MnPt7 (Fm-3m)
functional: r2SCAN+DMFT at 600 K with a fixed double counting
remark: with mostly assumed scattering
DMFT electronic thermal conductivity κe at 600 K: 99.9 W/(m K)

MnFeSn (P-3m1)
functional: r2SCAN+DMFT at 600 K with a fixed double counting
DMFT electronic thermal conductivity κe at 600 K: 7.31 W/(m K)